| formula | functional | remark | result |
|---|---|---|---|
| film of fcc Rh(100) on tetragonal FeNi(001) | r2SCAN+rVV10 | - | interface separation energy 5.25 J m⁻²; shortest nearest-neighbor distance across the interface 2.31 Å; Φ(Rh) − Φ(FeNi) 0.344 eV |
| film of monoclinic Ir₄Si₅(100) on hexagonal Mg(101̄0), fit 4 | r2SCAN+rVV10 | - | interface separation energy 2.26 J m⁻²; shortest nearest-neighbor distance across the interface 2.57 Å; Φ(Ir₄Si₅) − Φ(Mg) 1.08 eV |
| film of rhombohedral ZnTiO₃(0001) on cubic GaSb(111)A | r2SCAN+rVV10 | - | interface separation energy 0.925 J m⁻²; shortest nearest-neighbor distance across the interface 2.05 Å; dipole potential step across the interface -0.384 eV |
| film of α-Al(111) on monoclinic Y₂Si₂O₇(010), fit 3 | r2SCAN+rVV10 | this method failed a lab check: work of separation | interface separation energy 1.03 J m⁻² |
| Cmcm YSi(010) on Cmcm YGe(010), fit 3 | r2SCAN+rVV10 | - | interface separation energy 2.42 J m⁻²; shortest nearest-neighbor distance across the interface 2.94 Å; Φ(YSi) − Φ(YGe) -0.118 eV |
| film of orthorhombic GeAsSe(001) on monoclinic BiVO₄(010) | r2SCAN+rVV10 | - | interface separation energy 0.363 J m⁻²; shortest nearest-neighbor distance across the interface 3.00 Å; dipole potential step across the interface -0.467 eV |
| film of fcc Cu(111) on tetragonal HgCdTe₂(112) [zincblende (110)], fit 4 | r2SCAN+rVV10 | this method failed a lab check: work of separation | interface separation energy 1.24 J m⁻² |
| film of tetragonal MoSi₂(001) on cubic TiN(100) | r2SCAN+rVV10 | - | interface separation energy 1.55 J m⁻²; shortest nearest-neighbor distance across the interface 1.84 Å; Φ(MoSi₂) − Φ(TiN) 1.80 eV |
| film of tetragonal TiAl(110) on orthorhombic PbZrO₃(100) | r2SCAN+rVV10 | this method failed a lab check: work of separation | interface separation energy 1.25 J m⁻² |
| film of rhombohedral BaNiF₆(112̄0) on tetragonal CuGaS₂(101) | r2SCAN+rVV10 | - | interface separation energy 0.782 J m⁻²; shortest nearest-neighbor distance across the interface 1.79 Å; dipole potential step across the interface 1.57 eV |
| film of hexagonal TaS₂(0001) on tetragonal Sr₃SiO₅(101) | r2SCAN+rVV10 | this method failed a lab check: work of separation | interface separation energy 0.905 J m⁻² |
| film of hexagonal YB₂(112̄0) on cubic Laves phase HfMo₂(100) | r2SCAN+rVV10 | - | interface separation energy 4.12 J m⁻²; shortest nearest-neighbor distance across the interface 2.16 Å; Φ(YB₂) − Φ(HfMo₂) -0.696 eV |
| film of hexagonal CuS(0001) on α-W(111) | r2SCAN+rVV10 | - | interface separation energy 3.78 J m⁻²; shortest nearest-neighbor distance across the interface 2.22 Å; Φ(CuS) − Φ(W) -0.332 eV |
| film of body-centered tetragonal In(101) on rhombohedral MoS₂(0001) | r2SCAN+rVV10 | this method failed a lab check: work of separation | interface separation energy 0.534 J m⁻² |
| Fm-3m LaS(100) on I4/mmm Hf3Te2(001) | r2SCAN+rVV10 | - | interface separation energy 0.826 J m⁻²; shortest nearest-neighbor distance across the interface 3.21 Å; Φ(LaS) − Φ(Hf₃Te₂) -2.01 eV |
| film of face-centered cubic Ag(111) on orthorhombic CaBr₂(110) | r2SCAN+rVV10 | this method failed a lab check: work of separation | interface separation energy 0.346 J m⁻² |
| film of orthorhombic Ru₂Si(010) on half-Heusler ZrCoBi(110) | r2SCAN+rVV10 | this method failed a lab check: work of separation | interface separation energy 3.48 J m⁻² |
| film of cubic NdB₆(111) on hexagonal MoC(101̄1), fit 2 | r2SCAN+rVV10 | - | interface separation energy 2.71 J m⁻²; shortest nearest-neighbor distance across the interface 1.65 Å; Φ(NdB₆) − Φ(MoC) 0.144 eV |
| Au(111) on TiO2-ended SrTiO3(001) (cubic perovskite structure) | r2SCAN+rVV10 | this method failed a lab check: a work of adhesion's change between two substrates | work of interfacial separation per unit area 0.880 J m⁻²; W_ad (capped at 2γ_metal) 0.875 J m⁻²; contact angle 107 ° |
| P63/mmc Zr(0001) on Pnma LaFeO3(110) | r2SCAN+rVV10 | this method failed a lab check: work of separation | interface separation energy 3.10 J m⁻² |
| P-4m2 InGaSb2(100) [zincblende (110)] on P42/mnm CoF2(100) | r2SCAN+rVV10 | - | interface separation energy 0.676 J m⁻²; shortest nearest-neighbor distance across the interface 2.03 Å; dipole potential step across the interface -0.601 eV |
| film of β-Mg₂Si(110) on hexagonal BeO(112̄0), fit 2 | r2SCAN+rVV10 | - | interface separation energy 0.395 J m⁻²; shortest nearest-neighbor distance across the interface 2.30 Å; dipole potential step across the interface 0.821 eV |
| Fm-3m Au(111) on Pca21 HfO2(210) | r2SCAN+rVV10 | this method failed a lab check: work of separation | interface separation energy 0.929 J m⁻² |
| P-4m2 AlInP2(112) [zincblende (110)] on Pbcn CaNb2O6(100) | r2SCAN+rVV10 | - | interface separation energy 0.736 J m⁻²; shortest nearest-neighbor distance across the interface 1.81 Å; dipole potential step across the interface 3.27 eV |
| film of α-W(110) on tetragonal HfO₂(100), fit 2 | r2SCAN+rVV10 | this method failed a lab check: work of separation | interface separation energy 2.00 J m⁻² |
| P63/m Si3N4(10-10) on I4/mmm Ba2SnO4(001) | r2SCAN+rVV10 | - | interface separation energy 2.06 J m⁻²; shortest nearest-neighbor distance across the interface 1.62 Å; dipole potential step across the interface 4.23 eV |
| film of Tl(0001) on MgF₂(110) | r2SCAN+rVV10 | this method failed a lab check: a work of adhesion's change between two substrates | work of interfacial separation per unit area 0.340 J m⁻²; W_ad (capped at 2γ_metal) 0.341 J m⁻²; contact angle 106 ° |
| Fm-3m Co2MnSi(110) on Im-3m W(110) | r2SCAN+rVV10 | - | interface separation energy 5.31 J m⁻²; shortest nearest-neighbor distance across the interface 2.51 Å; Φ(Co₂MnSi) − Φ(W) -0.216 eV |
| film of rhombohedral Y₂C(101̄4) on rock-salt CdO(100) | r2SCAN+rVV10 | this method failed a lab check: work of separation | interface separation energy 2.03 J m⁻² |
| film of hcp Tl(101̄1) on α-W(110) | r2SCAN+rVV10 | - | interface separation energy 2.27 J m⁻²; shortest nearest-neighbor distance across the interface 2.97 Å; Φ(Tl) − Φ(W) -1.24 eV |
| film of tetragonal YSi₂(001) on trigonal CuScS₂(112̄0) | r2SCAN+rVV10 | this method failed a lab check: work of separation | interface separation energy 1.15 J m⁻² |
| film of cubic ZnSe(110) on orthorhombic PbZrO₃(100), fit 3 | r2SCAN+rVV10 | - | interface separation energy 0.615 J m⁻²; shortest nearest-neighbor distance across the interface 1.98 Å; dipole potential step across the interface 0.733 eV |